Simulation summary

1. Cu2ScO4 (C2/c): r2SCAN net magnetization 0.00 μ_B/atom
2. C11H10Cl2N2O4 (P-1): HSE06 calculated direct band gap 3.25 eV, calculated band gap in the presence of spin-orbit coupling 3.23 eV
3. BiFeIO6 (P-31c): r2SCAN volume per atom 13.3 Å³ per atom
4. rhenium oxide tetrafluoride (C2/c): r²SCAN+rVV10 shifted to the HSE06 gap n (λ = 589 nm, E at 9° to a) 1.70, refractive index approximately perpendicular to (001) at a wavelength of 589 nm 1.74, real part of the refractive index for E ∥ b at 589 nm 1.79
5. InAg4F7 (P-1): r²SCAN shifted to the HSE06 gap calculated excess of the optical onset over the energy gap 0.38 eV, photon energy at which the direct absorption coefficient reaches 10 μm⁻¹ 4.30 eV, absorption coefficient at 589 nm from direct transitions 0.17 per μm, ideal PCE at 0.5 μm absorber thickness (direct transitions only) 13.8 %
6. Pt4CoV5 (P4/mmm): r2SCAN shear modulus 122 GPa, Young's modulus 306 GPa, Poisson ratio 0.26, crystallographic density Dx 13.2 g/cc, inverse volume compressibility 209 GPa, universal elastic anisotropy index 0.88
7. ScTe5 (Cmcm): r²SCAN+rVV10 formation energy per atom -0.54 eV/atom
8. La5Pb3Sb (P63/mcm): r2SCAN volume per atom 34.3 Å³ per atom
9. Sr2GdIrO6 (C2/m): HSE06 calculated direct band gap 0.95 eV
10. NaB13C2 (Imma): r2SCAN electron effective mass along b 0.65 m_0, conduction-band effective mass along a 1.3 m_0, electron mass parallel to the c-axis 2.8 m_0
11. Y6Ge3Se2S (C2/m): r2SCAN imaginary dielectric function ε2 (interband only) at 0.5 eV 14, imaginary dielectric function ε2 (interband only) at 0.75 eV 12, imaginary dielectric function ε2 (interband only) at 1 eV 13, imaginary dielectric function ε2 (interband only) at 1.25 eV 13, imaginary dielectric function ε2 (interband only) at 1.5 eV 12, imaginary dielectric function ε2 (interband only) at 2 eV 9.8
12. Nb2V4Co3C3 (C2/c): r2SCAN DOS at the Fermi level 0.56 per eV per atom
13. ScAgTe2 (P2/m): r²SCAN+rVV10 volume per atom 28.6 Å³ per atom
14. Ni19Tb3B10 (C2/m): r2SCAN ρλ product along the least favorable axis 26.7 ×10⁻¹⁶ Ω m²
15. Li3Ce2AgSe6 (C2/m): r²SCAN shifted to the HSE06 gap na(589 nm) 2.17, real part of the refractive index for E ∥ b at 589 nm 2.29, refractive index n for 589 nm light polarised normal to (001) 2.98
16. GaZnCuIr (F-43m): r2SCAN formation energy per atom -0.24 eV/atom
17. ScPtSi (P-6m2): r2SCAN average Bader volume of Sc 10.3 Å3, average Bader volume of Pt 24.3 Å3, average Bader volume of Si 15.4 Å3
18. Ta9Co2S6 (P-62m): r2SCAN largest sphere-integrated spin magnetisation 0.74 μB, average spin splitting within 1 eV below the valence band maximum 0.009 eV, average spin splitting in the lowest 1 eV of unoccupied states 0.010 eV, maximum current spin polarization 0.0 %, energy difference E_non-AM − EAM between the most stable non-altermagnetic and altermagnetic orders 1.0 meV per magnetic atom
19. Nb4BSe5 (C2/m): r2SCAN CIELAB lightness L* 73, a* coordinate in CIELAB color space 4, b* value 8, chroma C* 9
20. Zr4CSb2N (P-3m1): r2SCAN DOS at the Fermi level 0.45 per eV per atom
21. GeSi3O8 (P3_221): HSE06 calculated energy band gap 6.97 eV
22. Al2GaZnSc4 (R-3m): r2SCAN CIELAB lightness L* 81, a* coordinate in CIELAB color space -1, b* value 4, chroma C* 4
23. Nb6LaK2Cl18 (R-3): r2SCAN saturation magnetization 0.017 T
24. Pt3Ba4 (I-43d): r2SCAN ε1 at 633 nm 1.5, dielectric loss factor ε″ at 633 nm wavelength 4.9
25. GaInSeS2 (Cmc2_1): r²SCAN+rVV10 shear modulus 21.3 GPa, Young's modulus 53.9 GPa, Poisson ratio 0.27, crystallographic density Dx 4.66 g/cc, inverse volume compressibility 32.5 GPa, universal elastic anisotropy index 2.2
26. Sn2Rh2Mg3 (R-3m): r2SCAN volume per atom 18.5 Å³ per atom
27. bis(thiourea) cadmium thiocyanate (P-1): r²SCAN+rVV10 average Bader charge of Cd 1.18 e, average Bader charge of C 0.82 e, average Bader charge of N -1.35 e, average Bader charge of H 0.48 e, average Bader charge of S -0.05 e
28. RhYB4 (I4/mmm): r2SCAN ε1 at 633 nm 6.2, dielectric loss factor ε″ at 633 nm wavelength 20
29. BiInSe (Pnma): r²SCAN+rVV10 shifted to the HSE06 gap static index of refraction (electronic only) 3.57, ε∞ 12.7, n at 589 nm 4.39, long-wavelength birefringence 0.151, birefringence at a wavelength of 589 nm 0.729, photon energy at which the direct absorption coefficient reaches 1 μm⁻¹ 1.19 eV
30. Au3Ag2Mg4 (C2/m): r2SCAN unscreened plasma energy of the conduction electrons 7.57 eV, minimum unscreened plasma energy over polarizations 7.28 eV, lowest bulk plasmon energy 7.57 eV, plasmonic figure of merit −ε′/ε″ at 633 nm 1.3, solar-weighted absorptance of an optically thick sample 18 %, visible transmittance T_vis at a film thickness of 10 nm 29 %
31. Rh2Nb5Ta5 (C2/m): r2SCAN NN Nb–Rh separation 2.78 Å, NN Ta–Nb separation 2.79 Å, NN Ta–Rh separation 2.79 Å, first-neighbor distance r(Nb–Nb) 2.80 Å
32. SnCe4Se3 (I4/mmm): r²SCAN+rVV10 volume per atom 29.0 Å³ per atom